Computed values

Within optB88-vdW on rev-vdW-DF2 geometries, an ordered monolayer of the sulfonic acid C4H10O3S (R-SO3H → RSO3* + ½ H2, R = butyl) on pristine RuAl(110) (molecules packed at 3.99 per nm², 1 to a cell) (remark: not checked against measurements; r2SCAN+rVV10's magnetism here may be an artefact; noisy by about 0.05 eV) is found to have a work function of the unfunctionalized surface of 4.92 eV.
Within RPBE//rev-vdW-DF2, the reaction ZrCp2Cl2* + Al(CH3)2* → ZrCp2Cl* + Al(CH3)2Cl* on Al-terminated D023-ZrAl3(110) (remark: this method puts whole depositions too far uphill) is found to have a reaction energy with each species adsorbed separately of -0.23 eV.
A C atom (bonded to 2 H, N and C; C-N 1.50 Å, C-C 1.52 Å) of intact adsorbed Hf(NEtMe)4 on bare β-Si3N4(0001) (coverage 0.67 per nm²) was studied in HSE06 ΔSCF on r2SCAN+rVV10 geometries (remark: its lab check passed, but had no case like this; the surface is metastable, as it has a lower form; partly dissociated, with a bond stretched by over 18%), where its C 1s binding energy (referenced to the vacuum level of the adsorbate-free surface, calibrated to one measured line) equals 290.66 eV.
Within PBEsol, the band of the symmetric Zn-C stretch of CH3 bonded to two Zn (one mode per cell) at the reacting site after the step AlMe2* → AlMe* + Me* (earlier: AlMe3 monomer dissociates at its bond to Me) on adsorbate-free amorphous InGaZnO4 (lateral cell size 1.2 nm²) (remark: not checked against measurements; one small patch, and a learned potential made the glass; the product may have lower forms; rough, from few k-points) is found to have a sum of the two in-plane components of the infrared intensity per cell of 5.2 km/mol.
B on Si's site next to Sn on Si's site in α-quartz SiO2 (P3221) (in its lowest form at each charge) was studied in r2SCAN (remark: the supercell may bias an open shell's anisotropy; not checked against measurements), where its minimum principal component of the elastic dipole tensor for q = 0 (positive = expansive) equals -4.1 eV, its middle principal value of the elastic dipole tensor P_ij at q = 0 (positive = expands the crystal) equals 1.5 eV and its highest principal component of the elastic dipole tensor, P_max (charge state 0, positive for expansion of the host) equals 3.1 eV.
a Si vacancy with added H near the interface of SiO2 on Si0.75Ge0.25(001) strained to Si (Si0.75Ge0.25 side of interface 1, d = 0.9 Å) was studied in HSE06 (remark: one site in one model; one charge is only metastable; the passivant doesn't stay bonded at the defect; the defect moves or rebonds away from this site; includes a wider rearrangement of the stack; this method missed its lab check), where its +1/0 trap level above the Si0.75Ge0.25 valence band edge equals -0.02 eV.
an excess Co atom in non-crystalline As2Se3 (q = +2 e, Fermi level in mid-gap, arithmetic mean over the global-minimum sites of the cells) was studied in r2SCAN+rVV10 on r2SCAN geometries (remark: not checked against measurements; a learned potential made the glass; the guest binds to a flaw of the glass in some cells), where its insertion energy relative to bulk Co equals 0.74 eV and its solution energy relative to a free Co atom equals -4.15 eV.
Within r2SCAN, migration of the S interstitial in Mo2C (Pbcn) (kick-out configuration with S in place of C at the energy minimum, taken at the highest saddle for 3D migration, with 6 Mo and 1 C around S and host C away from the lattice positions) is found to have a S vibrational energy ħω (lowest of three modes, frozen host lattice) of 41 meV, a ħω_2 of S in the frozen host (ω_1 ≤ ω_2 ≤ ω_3) of 52 meV and a ħω_max of the three S modes (fixed host) of 58 meV.
Within PBEsol, antipolar orthorhombic (Pbca) HfO2 co-doped with 6.25 cat.% Ca and 12.5 cat.% Ta (fully relaxed Hf26Ta4Ca2O64 supercell, one special quasi-random structure) (remark: not checked against measurements) is found to have a shortest cell edge in the pseudocubic setting of 4.991 angstrom, an intermediate pseudocubic lattice parameter of 5.052 angstrom and a longest pseudocubic axis of 5.219 angstrom.
A Ga atom (bonded to 4 O; 3.62 Å from the defect) at an O vacancy (charge +2; the missing O was bonded to 3 Ga; nearest metals Ga at 2.0 Å, Ga at 2.0 Å, Ga at 2.3 Å, Ga at 2.8 Å and Ga at 3.0 Å) in a-InGaO (In:Ga = 1:5) was studied in r2SCAN (remark: such values missed their lab check; a learned potential made the glass), where its C_Q (e²qQ/h) of ⁷¹Ga equals 17.6 MHz and its EFG asymmetry parameter η equals 0.07.
a substrate-free HfO2 film 6 cation layers thick, cut parallel to the (001) plane of the antipolar Pbca crystal (orientation indexed to a 10.0 × 5.2 × 5.0 Å cell, clean slab, 1 substitutional La at Hf sites with 1 interstitial H in each 52 Å² lateral cell, dopants in cation layer 1 from the surface) was studied in r2SCAN+rVV10 (remark: not checked against measurements), where its mean effective co-ordination number of lanthanum equals 5.5, its mean La bond distance equals 2.417 angstrom, its average net Bader charge per La atom equals 2.17 e, its min. La–H dist. equals 3.11 angstrom and its avg. bond-vector change (far from dopants) equals 0.00 angstrom.
The reaction H2(g) + Cl* → H* + HCl(g) (exchange with a surface group; the molecule's H atom bonds to the surface group's Cl atom, and the rest of the molecule stays on the surface) at a surface In atom on otherwise clean InN(10-10) (a neighbouring N bears H, 1.61 nm² cell) was studied in r2SCAN+rVV10, where its zero-point vibrational energy (ZPVE) correction to the adsorption energy of the reactant before it reacts equals 0.10 eV and its zero-point correction to ΔE_rxn, from the separated reactants to the separated products equals 0.04 eV.
O trapped at a vacancy of N in NbN (P-6m2) (O next to 6 Nb and 2 N) was studied in r2SCAN (remark: not checked against measurements), where its E_b of interstitial O to the vacancy (no ZPE, E_b > 0 for attraction) equals 6.18 eV and its binding energy E_b between the vacancy and the O interstitial (zero-point vibrations included, positive if binding is favourable) equals 6.22 eV.
The Nb-Sr pair (NbZr–SrZr) in monoclinic ZrO2 (charge -2, spin 1/2, about C1 symmetry, nucleus: O with 3 Zr at 2.07 to 2.34 Å and 1 Nb at 2.29 Å, 2.29 Å from the atom with the most spin) was studied in r2SCAN on HSE06 geometries (remark: in a test radical the isotropic part was over 25% off the all-electron value), where its isotropic hyperfine parameter a for ¹⁷O equals -3.34 MHz and its electron–nuclear dipolar coupling constant T for ¹⁷O (A∥ = A_iso + 2T) equals -2.86 MHz.
Within HSE06, the Hf-O pair (Hf_Al–O_i) in sapphire (Al2O3) (charge 0, spin 1/2, about C1 symmetry, nucleus: O with 4 Al at 1.86 to 1.98 Å, 2.27 Å from the atom with the most spin) (remark: this charge is never the stable one) is found to have an isotropic hyperfine parameter a for ¹⁷O of -21.4 MHz, an electron–nuclear dipolar coupling constant T for ¹⁷O (A∥ = A_iso + 2T) of -6.58 MHz, a C_Q(¹⁷O) of 2.10 MHz, an EFG asymmetry parameter η of 0.63, a site spin magnetisation (Voronoi-cell integration) of 0.036 electrons and a spin-up minus spin-down s occupation in the atom's PAW sphere of 0.003 electrons.
Within rev-vdW-DF2, the reaction Al(CH3CH(CH2)CH3)Cl* → AlCl* + CH3CH(CH2)CH3* on Al/Cu-terminated θ-CuAl2(101) is found to have a stretched Al-C bond length in the TS geometry (bond breaking) of 2.48 angstrom, an absolute value of the transition-state imaginary frequency, frozen slab of 61 1/cm, a q_Bader(ads) at the TS of -0.22 e and a zero-point energy contribution to the forward activation barrier of -0.02 eV.
The band of the symmetric Mo-C stretch of C bonded to three Mo, O and Ru (mixed with the skeletal bend at C bonded to three Mo, O and Ru; symmetric Ru-C stretch of C bonded to three Mo, O and Ru; the higher in wavenumber of 2 such; one mode per cell) at the reacting site after the step Ru(dmbd)(CO)3 → Ru(dmbd)(CO)2* + CO* (dmbd = 2,3-dimethylbutadiene) on bare molybdenum (110) substrate (lateral cell size 1.1 nm²) was studied in rev-vdW-DF2 (remark: the product may have lower forms), where its average length of the bonds undergoing the stretching vibration equals 2.207 angstrom.
Within HSE06, V_Si near the interface of HfO2 over SiO2 on Si(110) (in Si, 6.5 Å from interface 1 (upper Si(110) face in contact with SiO2), site coordinated by 4 Si) (remark: one site in one model; a nearby site is lower; a lower state of another sort isn't counted; a broken-symmetry spin state; this method missed its lab check) is found to have an ε(0/-1) − E_VBM, Si of 0.72 eV, a separation of the Si conduction-band bottom from the 0/-1 charge-state transition level, E_CBM − ε of 0.41 eV, a 0/-1 CTL referenced to the VBM of amorphous SiO2 of 4.27 eV, a thermodynamic transition level (0/-1), energy below the conduction band minimum of amorphous SiO2 of 3.20 eV, a 0/-1 CTL referenced to the VBM of amorphous HfO2 of 3.59 eV and a thermodynamic transition level (0/-1), energy below the conduction band minimum of amorphous HfO2 of 1.97 eV.
Within HISS, interstitial O in HfO2 (Pca21) (net spin 0 μB at charge 0 and 1 μB at charge -1) (remark: one charge is never the lowest (negative U)) is found to have a ΔQ (0/-1) of 4.16 amu^½ Å and a largest atomic displacement between the 0 and -1 charge states of 0.43 angstrom.
Within PBEsol, (Ca, Hf) co-substituted perovskite BaTiO3 (2 Ca on Ba sites and 2 Hf on Ti sites per 8 formula units) (quasi-random site occupation (one cell), zero-stress geometry) (remark: not checked against measurements) is found to have a ΔE_f w.r.t. 0.75 BaTiO3 + 0.25 CaHfO3 (both perovskite) of 115.0 meV per formula unit.
Within ωB97X-D3(BJ), the gas-phase oxidative addition Ir(C2H4)(acac) + SiH2Cl2 ⟶ Ir(SiH2Cl)(C2H4)Cl(acac) (acac: acetylacetonate) is found to have a q(Ir) (Hirshfeld, reactant 1) of 0.18 e, a r(Si-Cl) for the reacting bond of reactant 2 of 2.04 angstrom, a Mayer bond order of the reacting Si-Cl bond in the second reactant of 1.18 and a net atomic charge of Si in the second reactant from Hirshfeld analysis of 0.35 e.
Within harmonic transition-state theory on optB88-vdW//rev-vdW-DF2, the reaction AlH3(N(CH3)3)* → AlH2(N(CH3)3)* + H* on Al/Ni-terminated NiAl(110) precovered with 0.6 iPr-amd per nm² (1.64 nm² cell, iPr-amd: N,N'-diisopropylacetamidinate) (remark: the same calculation in rev-vdW-DF2 missed its lab check on clean surfaces' barriers; may be too fast, as any rise to the separated fragments isn't counted) is found to have a log10 k_f(200 °C) in s⁻¹ of 12.4, a log10 k_f(300 °C) in s⁻¹ of 12.5, a log10 k_f(400 °C) in s⁻¹ of 12.6 and a log10(reaction probability per collision from the gas) at 300 °C, site blocking by the layer ignored of 0.0.
Within r2SCAN with a full core hole, the mean spectrum of 8 random O atoms in a-InGaO (In:Ga = 2:1) (non-defective cell, melt-quench realization 1, spectrum broadened by 1 eV, photon energies calibrated using the experimental ZnO peak) (remark: such values missed their lab check; a learned potential made the glass) is found to have an oxygen K-edge photoabsorption onset (defined by σ reaching 0.25 Mb) of 532.02 eV, a spectral centroid E_c of the oxygen K-edge absorption in the range 528 to 548 eV of 538.47 eV, an O K-edge NEXAFS peak position (1st of 3) of 534.2 eV, an energy of the 2nd of 3 maxima in the oxygen K-edge X-ray absorption spectrum of 536.9 eV and an O K-edge absorption peak energy (3rd of 3 peaks) of 545.5 eV.
Within rev-vdW-DF2, an adsorbed I atom on the Si-terminated TaSi2(10-12) surface precovered with 3.9 N(CH3)2/nm² (simulation cell of 1.53 nm² in the surface plane) is found to have a q_Bader(ads) of -0.40 e, a ΔΦ (after minus before adsorption) of 0.10 eV and a wavenumber of the stiffest harmonic adsorbate mode of 105 1/cm.